First-principles data

At the DFT-PBE level, monoclinic PdSeTe (P21/c) ([001] axis strained uniaxially by +0.8%) shows a longest Te–X distance (X = first-shell neighbor) of 2.832 angstrom and a mean transverse strain ε_trans of -0.415 %.

According to DFT-PBE, cubic HfO2 (Fm-3m) has a directionally averaged hole effective mass (harmonic mean) of 0.731 m0.

According to DFT-PBE, orthorhombic ordered Mg0.25Cd0.25Zn0.5O (Amm2) has a longest O–X distance (X = first-shell neighbor) of 2.253 angstrom.

At the WC level, monoclinic ordered W0.5Mo0.5S2 (P2/m) shows an electronic DOS in a window of about ±0.2 eV centered on the Fermi energy of 0.342 states/eV per atom.

At the DFT-r2SCAN level, Li5CrF8 (R-3m) shows a magnetic moment per atom of 0.21 Bohr magnetons per atom.

According to DFT-PBEsol, orthorhombic CSi (Pmma) has an electronic DOS in a window of about ±0.2 eV centered on the Fermi energy of 0.236 states/eV per atom and a mean Fermi speed of 7.411 10⁵ m/s.

According to DFT-r2SCAN, Li2RhAl (F-43m) has an electronic DOS in a window of about ±0.2 eV centered on the Fermi energy of 0.314 states/eV per atom and a mean Fermi speed of 8.282 10⁵ m/s.

At the DFT-PBE level, hexagonal ordered W0.5Mo0.5N (P-6m2) shows a V/N of 10.3 Å³/atom.

According to PET-OMAD-S (machine-learned potential), monoclinic ordered ZrW0.5Mo0.5N2 (Cm) has a bulk modulus B0 of 282 GPa.

At the DFT-PBEsol level, rhombohedral O6Sb2Sn (R3) shows an isotropic shear modulus μ (Hill approximation) of 19.24 GPa, a Young's modulus E in the Hill approximation of 50.50 GPa, an elastic stiffness coefficient c11 of 72.89 GPa, an elastic stiffness coefficient c12 of 54.83 GPa and an elastic stiffness coefficient c13 of 2.70 GPa.

At the PBE+D3(BJ) level, hexagonal In2NP (P-6m2) shows an E_form of 0.72 eV/atom.

According to LDA+U, a sheet of VCl3 (remark: not the ground state) has a magnetic moment per atom of 0.00 Bohr magnetons per atom.

At the DFT-r2SCAN level, orthorhombic H (Cmce) shows a calculated lowest direct bandgap of 10.51 eV. When H2 (solid, P63/mmc) is measured, the optical gap is 10.9 eV (electronic excitation threshold at zero pressure).

According to PET-OMat-S (machine-learned potential), Ni2Mo (P63/mmc) has an elastic stiffness coefficient c44 of 96.87 GPa, a VRH Poisson's ratio of 0.304, a vL (polycrystal) of 6.183 km s⁻¹, a vt (polycrystal) of 3.283 km s⁻¹ and a Debye temperature from elastic wave velocities of 474.9 K.

According to PW91, layered hexagonal AlN (P63/mmc) (at 10 GPa) has an isotropic shear modulus μ (Hill approximation) of 133.7 GPa, a Young's modulus E in the Hill approximation of 340.2 GPa and an enthalpy difference with respect to wurtzite of 76.89 meV/atom. Experimentally, AlN (P63mc) at ambient pressure has a shear modulus of 126 GPa (ceramic, hot-pressed) and a Young's modulus of 345 GPa (bulk value).

At the r²SCAN+D3(BJ) level, orthorhombic MoSe8TiW2 (Pmm2) (at 1.5 GPa) shows a V/N of 20.2 Å³/atom.

According to PET-OMat-S (machine-learned potential), W2MoO9 (Cmmm) has a bulk modulus B0 of 164 GPa.

At the MACE-MPA-0 (machine-learned potential) level, Li2CrSe2 (P-4m2) shows a bulk modulus B0 of 28 GPa.

At the DFT-PBEsol level, monoclinic Co2Fe3Ni2 (Cm) ((010) in-plane biaxial strain of +4.5%, no out-of-plane cell relaxation) shows an avg. NN distance rNN of 2.426 angstrom, a distance from nickel to the closest atom in its first coordination shell of 2.418 angstrom and a longest Ni–X distance (X = first-shell neighbor) of 2.904 angstrom.

According to DFT-PBEsol, orthorhombic C4FeZn3 (Immm) (at 4 GPa) has a V/N of 9.6 Å³/atom.

At the DFT-PBE level, tetragonal ClOSc (P4/nmm) (remark: without LO-TO splitting) shows a highest Γ-point phonon frequency of 601 1/cm.

At the optB88-vdW level, trigonal ordered NbS0.75SeTe0.25 (P3m1) shows an E_form of -0.95 eV/atom.

According to DFT-PBEsol, trigonal ordered Mg0.5Zn0.5O (P3m1) has an electron band mass of 0.26 m0.

At the DFT (LDA) level, α-cristobalite O2Si (applied [001]–[100] shear of +4.5%) shows a strain energy per atom of 6.069 meV/atom and a shearing stress of 3.014 GPa.